Simulation summary

[r2SCAN+rVV10] bare Ru(0001) slab, reaction Hf(OtBu)4 → C16H35HfO4* + H* (by C-H scission; Hf(OtBu)4 = tetrakis(tert-butoxo)hafnium) at a full inhibitor layer of trimethoxy(propyl)silane (bound by Si(nPr)(OMe)3 → SiC6H15O3* + ½ H2; 1.9 per nm²), 1.57 nm² supercell (remark: an unconfirmed saddle; the inhibitors move aside, over an unknown barrier): r‡(C–H) for the reacting atoms = 1.58 Å, r‡(H–Ru) for the reacting atoms = 2.11 Å, r‡(C–Ru) for the reacting atoms = 2.27 Å
[r2SCAN+rVV10] bare Cu(111) slab, reaction Hf(NMe2)4 → C8H23HfN4* + H* (by C-H scission; Hf(NMe2)4 = tetrakis(dimethylamido)hafnium) at a full inhibitor layer of methanethiol (bound by MeSH → CH3S* + ½ H2; 6.1 per nm²), 1.48 nm² supercell (remark: an unconfirmed saddle; the inhibitors move aside, over an unknown barrier): r‡(C–H) for the reacting atoms = 1.61 Å, r‡(H–Cu) for the reacting atoms = 1.90 Å, r‡(C–Cu) for the reacting atoms = 3.00 Å
[r2SCAN+rVV10] bare W(110) slab, reaction Zr(NMe2)4 → C8H23N4Zr* + H* (by C-H scission; Zr(NMe2)4 = tetrakis(dimethylamido)zirconium) at a full inhibitor layer of bis(dimethylamino)dimethylsilane (bound by SiMe2(NMe2)2 → SiC4H12N* + C2H6N*; 1.3 per nm²), 1.48 nm² supercell: r‡(C–H) for the reacting atoms = 1.57 Å, r‡(H–W) for the reacting atoms = 1.84 Å, r‡(C–W) for the reacting atoms = 2.31 Å